Calculated properties

With DFT (r2SCAN), we obtain for ordered W0.5Mo0.5N [Pmm2] (uniaxial [100] strain of +2%, laterally clamped) a mean Fermi velocity ⟨vF⟩ of 5.253 10⁵ m/s, an E_strain of 7.821 meV/atom and a σ_uniaxial (tensile > 0) of 12.35 GPa. With optB88-vdW, we obtain for tantalum nitride [P6_3mc] (remark: doubtful) a mean Fermi velocity ⟨vF⟩ of 2.924 10⁵ m/s. With DFT (PBEsol), we obtain for AgGaSeTe [P4mm] a mean Fermi velocity ⟨vF⟩ of 5.572 10⁵ m/s. Calculations on OsSi [Pm-3m] with DFT (PBEsol) yield a mean Fermi velocity ⟨vF⟩ of 8.665 10⁵ m/s. With DFT (PBEsol), we obtain for L1₁-ordered CuPt ((0001) biaxial strain, ε = -0.5%) a mean Fermi velocity ⟨vF⟩ of 7.658 10⁵ m/s, an E_strain of 1.000 meV/atom and an average in-plane stress (σxx + σyy)/2 (tensile > 0) of -2.154 GPa. Calculations on MoPt2-type Ni2V ((100) biaxial strain, ε = -0.5%) with MS2 yield a mean Fermi velocity ⟨vF⟩ of 3.476 10⁵ m/s. With DFT (PBE), we obtain for CeMg [Pm-3m] ([001] axis strained uniaxially by +1.6%) a mean Fermi velocity ⟨vF⟩ of 0.957 10⁵ m/s, an E_strain of 0.712 meV/atom and a σ_uniaxial (tensile > 0) of 0.360 GPa. Calculations on gallium antimonide [P4/mmm] with SCAN (remark: doubtful) yield a mean Fermi velocity ⟨vF⟩ of 8.848 10⁵ m/s. With DFT (LDA), we obtain for SeTi2 [P-3m1] a mean Fermi velocity ⟨vF⟩ of 1.906 10⁵ m/s. With DFT (r2SCAN), we obtain for palladium(II) selenide [P6_3/mmc] ([0001] axis strained uniaxially by +2%) a mean Fermi velocity ⟨vF⟩ of 4.343 10⁵ m/s, an E_strain of 1.937 meV/atom and a σ_uniaxial (tensile > 0) of 1.698 GPa. With DFT (PBEsol), we obtain for BiCeCu [F-43m] a mean Fermi velocity ⟨vF⟩ of 0.996 10⁵ m/s and a maximum spin magnetic moment on a single atom of 0.168 μ_B. Calculations on SnTi3 [Pm-3m] with WC (remark: doubtful) yield a mean Fermi velocity ⟨vF⟩ of 1.933 10⁵ m/s.